Ti2V4Pd3 (Fmm2); PBEsol; density of states within about 0.2 eV of the Fermi energy: 1.327 states/eV per atom